(010)-oriented Cd3 S2 Se1 surface (#43), 18.8 Å film by HSE12 -> conduction band minimum below the vacuum level 4.22 eV
HfNi2B2 (I4/mmm), Zr substituting for Hf, 1 in 5 by r2SCAN+SOC -> density of states within about 0.4 eV of the Fermi energy 0.515 states/eV per atom
LiNiSO4F (P-1), neutral O vacancy (site 2 of 4), 32-atom cell by HSE06 hybrid DFT -> computed largest gap near E_F 4.176 eV, computed ε(lowest unoccupied) − ε(highest occupied) 4.176 eV, total spin magnetic moment of the cell 0.000 μB, maximum site-projected spin moment 1.786 μB
Si2 Ta2 Zr1 (#127) by MACE-MPA-0 (machine-learned potential) -> elastic stiffness constant C44 140.1 GPa, Poisson's ratio (Hill) 0.225, speed of sound (longitudinal, polycrystalline) 5.477 km/s, transverse acoustic velocity v_T in polycrystalline form 3.264 km/s, elastic Debye temperature θ_D 423.4 K
(11-20)-oriented As1 Ga1 S1 Zn1 surface (#160), 17.6 Å film by HSE06 hybrid DFT -> surface formation energy 0.54 J m-2
(11-20)-oriented Au1 La1 Si1 surface (#187), 10.8 Å film by HSE06 hybrid DFT -> density of states within about 0.2 eV of the Fermi energy 0.382 states/eV per atom
Ca2Rh4InSb3 (P-4m2), neutral Sb vacancy (4-fold site), 30-atom cell by vdW-DF-C09 -> density of states within about 0.4 eV of the Fermi energy 0.605 states/eV per atom
Hf1 Pt2 Se8 Sn1 (#10), chromium substitutional on platinum (CrPt) (site 2 of 2), 1 in 4 by vdW-DF2 (remark: doubtful: it includes the strain energy of another functional's geometry) -> energy of substitution -0.98 eV
YScGa (P4/nmm), neutral Ga-on-Sc antisite, 24-atom cell by HSE06 hybrid DFT -> density of states within about 0.4 eV of the Fermi energy 0.776 states/eV per atom
Al5 Nb1 Ti4 (#8), lead substitutional on aluminum (PbAl) (next to 6 Al, 2 Nb and 4 Ti), 1 in 15 by r2SCAN meta-GGA -> unit-cell parameter a 17.49 Å, unit-cell parameter b 2.930 Å, lattice constant c 6.750 Å, mean distance between the dopant and its 12 nearest neighbours 2.951 Å, change in cell volume per atom 2.184 %
Cu2 Si4 Ti1 Zr1 (#99), neutral silicon vacancy (VSi) (next to 4 Si, 2 Ti and 2 Zr), 32-atom cell by DFT (PBEsol) -> density of states within about 0.4 eV of the Fermi energy 0.442 states/eV per atom
Ag1 Cu2 I4 (#111) by r2SCAN meta-GGA -> density of states within about 0.4 eV of the Fermi energy 0.780 states/eV per atom